DFT results

Ba4ZnGa3 [Pmm2] by r2SCAN -> density 4.95 g/cm³
rhombohedral Co4GaGe3 [#146] by r2SCAN -> resistivity times mean free path along worst axis 33.8 ×10⁻¹⁶ Ω m², spin polarisation of current 100 %
Ca3Au14Bi [P3m1] by r2SCAN -> mean Bader charge (Ca) 1.49 e, mean Bader charge (Au) -0.33 e, mean Bader charge (Bi) 0.11 e
triclinic MnFe3V2(PO4)6 [#1] by r2SCAN+U -> formation energy -2.3 eV per atom
tetragonal RuRh4 [#87] by r2SCAN -> volume 14 Å³ per atom
triclinic C30H24CuN6O10S2 [#2] by r2SCAN+rVV10 -> energy above hull 315 meV/atom, cohesive energy 5.05 eV/atom, density 1.68 g/cm³
tetragonal HfAu4Zn3 [#123] by r2SCAN -> resistivity times mean free path along worst axis 11.4 ×10⁻¹⁶ Ω m²
orthorhombic Rh5Pt6In [#65] by r2SCAN -> mean Bader charge (Rh) 0.15 e, mean Bader charge (Pt) -0.30 e, mean Bader charge (In) 1.02 e
monoclinic Ag3Zn2F8 [#12] by HSE06 -> calculated least direct gap 0.77 eV
hexagonal Mg3Ni2CuIn3 [#189] by r2SCAN -> plasma frequency 4.83 eV, rms Fermi velocity 7.46 ×10⁵ m/s, resistivity times mean free path 17.0 ×10⁻¹⁶ Ω m², lowest plasma frequency 4.54 eV, highest plasma frequency 4.97 eV, resistivity times mean free path along best axis 16.9 ×10⁻¹⁶ Ω m²
rhombohedral Li3PaPu3S8 [#166] by r2SCAN shifted to the HSE06 gap -> calculated onset above band gap 0.00 eV, onset of direct absorption at 10 per μm 1.18 eV, direct absorption at 589 nm 8.1 per μm, efficiency of an ideal solar cell 0.5 μm thick by direct absorption 32.6 %
monoclinic In5Ga2Bi5 [#12] by r2SCAN+rVV10 -> resistivity times mean free path along worst axis 31.3 ×10⁻¹⁶ Ω m²
titanite-type MnSi2O5 by r2SCAN+U -> mean spins with what they induce (Mn) 5 μB
monoclinic NH4BAsO4F [#9] by r2SCAN+rVV10 shifted to the HSE06 gap -> refractive index at 589 nm (along b) 1.59, refractive index at 589 nm (at 12° from a) 1.59, refractive index at 589 nm (at 11° from c) 1.62
tetragonal Ti9Fe2Ru18B8 [#127] by r2SCAN -> magnetic moment 0.0 μB per atom; vs experiment: Ti9Fe2Ru18B8 (phase not stated): saturation moment per atom = 0.0324 μB (5 K, at 7 T)
orthorhombic CaPtSi [#62] by r2SCAN -> permittivity at 633 nm (ε1) -5.3, permittivity at 633 nm (ε2) 9.5